{"formula": "orthorhombic MgSiAs₂ (magnesium silicon arsenide)", "sg": "Pna2₁", "case": "(010) facet, 12.6-Å-thick slab", "xc": "HSE06@PBE", "remark": "doubtful: the step to a band edge, which was taken from another method's bands, may not hold here", "E_vac − E_CBM [eV]": 3.7}
{"formula": "TiNbGe4", "sg": "F222", "xc": "DFT-PBEsol", "formation energy per atom [eV/atom]": -0.5}
{"formula": "NiAs-type chromium monoantimonide", "sg": "P6₃/mmc", "case": "(112̄0) facet, 6.0-Å-thick slab", "xc": "DFT-PBE", "average nearest-neighbor distance [Å]": 2.695, "slab thickness between the outermost nuclei [Å]": 3.999, "minimum atomic pair distance r_min [Å]": 2.690}
{"formula": "monoclinic Pt₂AuAg", "sg": "C2/m", "xc": "DFT-PBEsol", "mean density of states in a window of roughly ±0.2 eV centred on EF [states/eV per atom]": 0.490, "arithmetic mean of the Voigt and Reuss shear moduli [GPa]": 60.44, "Young's modulus (Voigt–Reuss–Hill average) [GPa]": 165.7, "Poisson's ratio νH in the Hill approximation": 0.371, "longitudinal acoustic velocity (polycrystalline average) [km/s]": 4.011, "aggregate shear-wave velocity VS [km/s]": 1.817}
{"formula": "hexagonal Mn₃Sn", "sg": "P6₃/mmc", "case": "(0001) facet, 8.5-Å-thick slab", "xc": "DFT (LDA)", "magnetization M [μB per atom]": 1.8}
{"formula": "tetragonal ordered Ba₀.₅Sr₀.₅Si₂", "sg": "I4̄m2", "case": "(100) facet, 9.0-Å-thick slab", "xc": "DFT-PBEsol", "surface energy [J/m^2]": 0.8}
{"formula": "orthorhombic W₃Ge₂Si₄", "sg": "Fmm2", "case": "neutral Ge-on-Si antisite defect (GeSi) (next to 5 Si and 5 W), simulation box of 27 atoms", "xc": "DFT-PBEsol", "mean density of states in a window of roughly ±0.4 eV centred on EF [states/eV per atom]": 0.177}
{"formula": "tetragonal ZrSiO₄ (zirconium orthosilicate)", "sg": "I4₁/amd", "case": "(110) facet, 4.6-Å-thick slab", "xc": "rigid-ion Morse (force field)", "surface energy [J/m^2]": 2.3}
{"formula": "rhombohedral ordered Cd₀.₅Zn₀.₅Se₀.₅Te₀.₅", "sg": "R3m", "case": "(112̄0) facet, 6.4-Å-thick slab", "xc": "HSE06@PBE", "computed minimum direct band gap [eV]": 2.310}
{"formula": "Na2Be3S4", "sg": "P-6m2", "case": "neutral Na vacancy (12-fold site), 27-atom cell, from the pure elements", "xc": "PBEsol+D3(BJ)", "remark": "doubtful: it includes the strain energy of another functional's geometry", "formation energy E_f [eV]": 3.3}
{"formula": "rhombohedral SnBiSbTe₄", "sg": "R3m", "case": "sheet, 1L nanosheet", "xc": "DFT-HSE06", "remark": "doubtful", "VBM depth below vacuum [eV]": 5.1}
{"formula": "hexagonal Ta₃Nb₂VN₆", "sg": "P6̄", "xc": "DFT-PBE", "mean density of states in a window of roughly ±0.4 eV centred on EF [states/eV per atom]": 0.168, "mixing enthalpy with respect to P6̄ TaNbN₂ and P6̄ TaVN₂ [meV atom⁻¹]": 9.471}
{"formula": "orthorhombic ordered Hf₀.₇₅Zr₀.₂₅C", "sg": "Cmmm", "xc": "DFT-PBEsol", "mean density of states in a window of roughly ±0.4 eV centred on EF [states/eV per atom]": 0.150}
{"formula": "orthorhombic ordered Si₀.₇₅Ge₀.₂₅O₂", "sg": "Cmmm", "case": "Ga-for-Si substitution (GaSi) (site 2 of 2), site fraction 1/6", "xc": "PET-OMat-S (machine-learned potential)", "substitution energy [eV]": 4.5}
{"formula": "orthorhombic NbPS", "sg": "Immm", "case": "(001) facet, 6.0-Å-thick slab", "xc": "DFT (LDA)", "mean density of states in a window of roughly ±0.2 eV centred on EF [states/eV per atom]": 0.494}
{"formula": "orthorhombic CoNiB₂", "sg": "Pmn2₁", "xc": "MACE-MPA-0 (machine-learned potential)", "formation energy per atom [eV/atom]": -0.3}